Q: What does DFT-r2SCAN give for CaSc2Te4 (#12) (temperature: 300)?
A: The r2SCAN BTE lattice thermal conductivity along c at 300 K is 3.36 W/m·K.

Task: estimate the phonons alone in r2SCAN, at 300 K result for Ho2MgGe2 (#127).
Answer: mean free path of conduction electrons at 300 K with the r2SCAN meta-GGA 10.7 nm

Task: estimate the r2SCANh result for PbGa2O5 (#63).
Answer: formation energy from the elements -1.6 eV/atom

Task: estimate the DFT-r2SCAN result for Ba3Ga4O9 (#2).
Answer: formation energy from the elements -2.5 eV/atom